According to rev-vdW-DF2, the band of the antisymmetric Si-H stretch of SiH3 bonded to Si (2 modes per cell) at the reacting site after the step Si2H6(g) → Si2H5* + H* (at the two atoms of one dimer (bare Si and bare Ge)) on otherwise H-terminated Si(001)-2×1 (2.4 nm² surface cell) (remark: not checked against measurements; the product may have lower forms) has an infrared intensity (per cell, field normal to the surface) of 64 km/mol.
At the rev-vdW-DF2 level, the band of the C-C stretch of CH bonded to two C (mixed with the bend of CH bonded to two C; the 2nd highest in wavenumber of 4 such; one mode per cell) at the reacting site after the step O-H* + SiPh(OMe)3 → O-SiPh(OMe)2* + MeOH on α-cristobalite SiO2(101) with 4.9 single silanols per nm² (1.6 nm² cell) (remark: not checked against measurements; the product may have lower forms) shows an infrared intensity (per cell, field normal to the surface) of 0.2 km/mol.
At the r2SCAN+rVV10 level, the band of the umbrella of SiH3 bonded to N (mixed with the antisymmetric deformation of SiH3 bonded to N; one mode per cell) at the reacting site after the step N-H* + SiH3(NiPr2) → N-SiH3* + HNiPr2 on β-Si3N4(0001) with 6.0 NH2 and 6.0 NH per nm² (1.5 nm² cell) (remark: not checked against measurements; the product may have lower forms) shows an infrared intensity (per cell, field normal to the surface) of 25 km/mol.